DFT (r2SCAN) predicts that a (130) slab of orthorhombic platinum monoboride in Cmcm, #63 has a work function of 4.8 eV.
r2SCAN+rVV10 predicts that a (110) slab of costibite cobalt antimony sulfide (non-spin-polarized) has a work function of 4.8 eV.
r2SCAN+rVV10 predicts that a (001) slab of tetragonal Ta7Mo2Sb in P4/nmm, #129 has a work function of 4.5 eV.
DFT-PBE gives the (101) surface of Pd2B in Pnnm a work function of 5.1 eV.